| Crystal | Space group | Method | Result |
|---|---|---|---|
| Cu2ZnTiS4 | I-4 | hybrid DFT (HSE06) | formation energy -0.89 eV atom⁻¹ |
| RbAlH₂ | Cmcm, no. 63 | hybrid DFT (HSE06) | calculated lowest direct bandgap 1.65 eV; mass per unit volume 2.21 g/cm3; E_hull (compound itself excluded from the hull) -8 meV/atom |